First-principles data

Ti3Pt2CuAl6 [Imm2], +3% biaxial strain in the (010) plane, other dimensions held by DFT (LDA) => mean distance to the nearest neighbour 2.698 Å, shortest distance from Pt to its first shell of neighbours 2.615 Å, longest distance from Pt to its first shell of neighbours 2.931 Å
S2SeZn3 [P3m1, no. 156], ordering with P3m1 symmetry, 33% of pairs unlike by WC => calculated smallest direct gap 1.665 eV